formula & symmetry & case & functional & remark & result \\
\hline
O-segregated W(001)/TiN(001) coincidence interface & - & substituting for W 1.2 Å from the interface plane, one solute atom per 0.80 nm², matched at 8:9 surface cells, rotated by 45°, TiN strained by -0.2% and -0.2% & DFT-r2SCAN & not checked against measurements; an idealized interface, with no sites tried inside the TiN; the solute relaxes over 1 Å off that site & segregation energy relative to an interstitial site in bulk W (negative = favorable segregation) -3.53 eV \\
m-HfO2 (011) slab in vacuum (P21/c, 7 cation layers) & - & bare & r2SCAN+rVV10 & the same calculation in HSE06 missed its lab check; the k-mesh can miss a band edge & ionisation potential from the bulk valence band maximum at the higher-vacuum-level face 6.86 eV; ionisation energy I from bulk Ev at the face with lower E_vac 6.37 eV \\
bare Mo(110) & - & reaction [C5H7O2]* + MoCl5 → Cl* + [C5H7O2]MoCl4* at a full inhibitor layer of acetylacetone (enol) (bound by Hacac → C5H7O2* + ½ H2; 3.3 per nm²), 1.54 nm² cell, gas at 10 Pa & transition-state theory on optB88-vdW//r2SCAN+rVV10 & not checked against measurements; each molecule is taken to wait as the bound ion; from a constrained structure, not a true saddle; the adsorbed precursor is ionized, so this holds only at about one per cell; with estimated vibrations & Arrhenius activation energy at 400 °C, relative to the adsorbed state 1.28 eV; log10(k/s⁻¹) from the adsorbed state at 400 °C 2.4; lg(rf / s⁻¹) per site, reverse reaction excluded, T = 400 °C 1.3 \\
HfO2/SiO2 on Si0.75Ge0.25(001) pseudomorphically strained to Si & - & Si atom (bonded to 1 H at 1.58 Å, 2 Si at 2.34 to 2.39 Å and 1 Ge at 2.40 Å; bonded to the added H; 1.9 Å into the Si0.75Ge0.25 from the Si0.75Ge0.25/SiO2 interface at the channel's upper face) at interstitial H (charge +1; 0.9 Å into the Si0.75Ge0.25 from the Si0.75Ge0.25/SiO2 interface at the channel's upper face) in a stack & DFT-HSE06 & one small model of the interface; the alloy is an ordered stand-in & IAO partial charge on Si in the ground state 0.14 e \\
TaSi2 & P6222 & randomly placed interstitial O atoms, 5.8 per 100 lattice sites & r2SCAN on PBEsol geometries & the interstitials may not be on their most stable site & approximate relative contribution of tantalum to the PDOS at EF 82 %; approximate relative contribution of silicon to the PDOS at EF 16 %; approximate relative contribution of oxygen to the PDOS at EF 2 % \\
IrF4⁻ formation from gaseous IrOF4 by electron-induced ion-pair dissociation with loss of O⁺ & - & - & r2SCAN-D4//ωB97X-D3(BJ) & not checked against measurements & thermochemical threshold at 0 K 12.90 eV \\
amorphous In-Ga-Zn oxide (In:Ga:Zn = 2:1:2) & - & O atom (bonded to 2 In, 1 Ga and 1 Zn at 1.88 to 2.35 Å), defect-free, quenched sample 2 & DFT-r2SCAN & such values missed their lab check; a learned potential made the glass & ¹⁷O quadrupole coupling C_Q (eQV_zz/h) -3.97 MHz; EFG asymmetry parameter η 0.58 \\
CH2NH* fragmentation step giving CH2* + NH* on a θ-CuAl2(001) slab terminated by Al & - & - & rev-vdW-DF2 & not checked against measurements & surface reaction energy ΔE, each adsorbate in its own cell -0.94 eV \\
MgO & - & As at the Mg position, charge +1, no free-carrier scattering, 1e20 defects/cm³ & r2SCAN + T-matrix and Boltzmann transport & this method missed its lab check on dopants that give free carriers; the defect's scattering is probably a little low & lattice thermal conductivity (T = 300 K, boundary mean free path Λb = 20 nm) 17.0 W/m-K; lattice thermal conductivity (T = 300 K, boundary mean free path Λb = 100 nm) 26.4 W/m-K; lattice thermal conductivity (T = 300 K, boundary mean free path Λb = 1000 nm) 35.2 W/m-K \\
bond-breaking step that turns adsorbed SiHCl into adsorbed SiCl plus hydrogen adatom on Co/Si-terminated CoSi(100) & - & - & rev-vdW-DF2 & - & silicon-hydrogen distance in the activated complex (bond being broken) 2.40 angstrom; abs(ν_imag) at the TS, rigid slab 348 cm^-1; q_Bader(ads) at the TS 0.12 e; zero-point energy correction to the forward activation energy -0.05 eV \\
3C-SiC & - & Ge at the C position, charge +2, 2 unpaired electrons, no free-carrier scattering, 1e20 defects/cm³ & r2SCAN + T-matrix and Boltzmann transport & this method missed its lab check on dopants that give free carriers; leaves out scattering by the defect's spin or reorientation; rough, as its electronic state depends on the k-points & mean inverse phonon lifetime at 2 THz from the defect mass difference alone 0.35 ns⁻¹; mean inverse phonon lifetime at 3 THz from the defect mass difference alone 2.3 ns⁻¹; mean inverse phonon lifetime at 4 THz from the defect mass difference alone 11 ns⁻¹; mean inverse phonon lifetime at 6 THz from the defect mass difference alone 190 ns⁻¹; mean inverse phonon lifetime at 8 THz from the defect mass difference alone 120 ns⁻¹; mean inverse phonon lifetime at 12 THz from the defect mass difference alone 59 ns⁻¹ \\
amorphous InGaZnO4 & - & Zn atom (bonded to 5 O; 3.03 Å from the defect) at an O vacancy holding one H (charge -1; as H on metal; the missing O was bonded to 3 In and 1 Zn; nearest metals Zn at 1.6 Å, In at 1.9 Å, In at 2.4 Å, In at 2.4 Å and Ga at 3.5 Å) & DFT-r2SCAN & not checked against measurements; a learned potential made the glass; metals trap two of the electrons, and in HSE06 such forms are almost never as stable as charge +1; without the cell's charged background, about 0.2 eV higher per unit of positive charge; with the core hole its sign may differ & initial-state ΔBE(Zn 1s) vs. the Zn mean in the defect-free film -0.20 eV; initial-state zinc 1s core-electron binding energy minus that of the same atom without the defect -0.08 eV \\